{"compound": "BaAlGeH", "space_group": "P3m1", "method": "HSE06", "calculated minimum direct energy gap [eV]": 1.67, "mass density [g/cm^3]": 4.62, "decomposition energy ΔEd (compound minus competing phases) [meV/atom]": -89}
{"compound": "tetragonal Cs2SrI2Cl2", "space_group": "No. 139", "method": "r2SCAN+rVV10", "volume [Å³/atom]": 43}
{"compound": "orthorhombic Pb3WO6", "space_group": "No. 36", "method": "PBE", "total magnetic moment per atom [μ_B/atom]": 0.0}
{"compound": "orthorhombic MnMo2O4", "space_group": "No. 46", "method": "r2SCAN", "max. atomic moment [μ_B]": 3.93, "Js [T]": 0.00}
{"compound": "tetragonal RbMn2NTe", "space_group": "No. 107", "method": "r2SCAN", "volume [Å³/atom]": 22}
{"compound": "tetragonal Li3Mn2CoP3", "space_group": "No. 129", "method": "r2SCAN", "mass density [g/cm^3]": 3.43, "cohesive energy (E_coh) [eV per atom]": 3.58, "density of states at the Fermi energy [per eV per atom]": 0.101}
{"compound": "orthorhombic Na7V2O2Cl9", "space_group": "No. 71", "method": "r2SCAN+U+rVV10", "mass density [g/cm^3]": 2.61, "decomposition energy ΔEd (compound minus competing phases) [meV/atom]": 57}
{"compound": "hexagonal KLaEuF6", "space_group": "No. 174", "method": "r2SCAN+U, with Eu²⁺ and U = 5 eV", "position of the lowest unoccupied 4f level (r2SCAN+U) [eV]": 15.5, "r2SCAN+U energy of the highest occupied 4f state [eV]": 4.4}
{"compound": "hexagonal Ni3H", "space_group": "No. 182", "method": "r2SCAN", "formation energy per atom [eV per atom]": 0.1}
{"compound": "tetragonal RbBrCl2", "space_group": "No. 140", "method": "HSE06", "calculated minimum direct energy gap [eV]": 3.73}
{"compound": "tetragonal PdGa2Te4", "space_group": "No. 87", "system": "without spin polarization", "method": "r2SCAN", "incompressibility [GPa]": 24}
{"compound": "tetragonal CuAuCdZn", "space_group": "No. 129", "method": "r2SCAN", "mass density [g/cm^3]": 11.55, "cohesive energy (E_coh) [eV per atom]": 2.58, "density of states at the Fermi energy [per eV per atom]": 0.23}
{"compound": "trigonal Sc3SBr7", "space_group": "No. 156", "method": "r2SCAN+rVV10", "total magnetic moment per atom [μ_B/atom]": 0.0}
{"compound": "Cs2LiVI6", "space_group": "P-3m1", "method": "r2SCAN+rVV10", "formation energy per atom [eV per atom]": -1.3}
{"compound": "SbPO4", "space_group": "P21/m", "method": "r2SCAN", "volume [Å³/atom]": 14}
{"compound": "hexagonal boron triiodide", "space_group": "No. 176", "method": "r2SCAN+rVV10", "mass density [g/cm^3]": 4.28, "cohesive energy (E_coh) [eV per atom]": 2.73, "measured": "density = 3.96 g/cm³ (298 K), cohesive energy = 2.38 eV per atom (heats of formation)"}
{"compound": "monoclinic Rb3BP2", "space_group": "No. 15", "method": "HSE06", "calculated minimum direct energy gap [eV]": 2.59}
{"compound": "NiFeSe4", "space_group": "P21/c", "system": "transition: Néel", "method": "r2SCAN fit to orders, Monte Carlo", "Néel point from a spin-model fit to magnetic orders [K]": 507}
{"compound": "orthorhombic LiNb3N4", "space_group": "No. 58", "method": "r2SCAN", "formation energy per atom [eV per atom]": -1.3}
{"compound": "monoclinic TlSbTeSe", "space_group": "No. 11", "method": "r2SCAN+rVV10", "total magnetic moment per atom [μ_B/atom]": 0.0}
{"compound": "tetragonal V4MoC4", "space_group": "No. 87", "method": "r2SCAN", "formation energy per atom [eV per atom]": -0.5}
{"compound": "BaAlSbO", "space_group": "P63mc", "method": "r2SCAN", "mass density [g/cm^3]": 4.83, "decomposition energy ΔEd (compound minus competing phases) [meV/atom]": 165, "cohesive energy (E_coh) [eV per atom]": 4.63}
{"compound": "hexagonal NaTaO2", "space_group": "No. 194", "method": "r2SCAN", "formation energy per atom [eV per atom]": -2.4}
{"compound": "orthorhombic RbAg2F6", "space_group": "No. 41", "method": "r2SCAN", "volume [Å³/atom]": 16}